PBEsol on r2SCAN geometries gives Au_Mo in a-Mo2C (site average) (remark: not checked against measurements; a learned potential made the glass; some hops end in hardly any well; sites were chosen for an easy hop of the host's atom) a migration barrier into a neighboring Mo vacancy of 0.24 eV.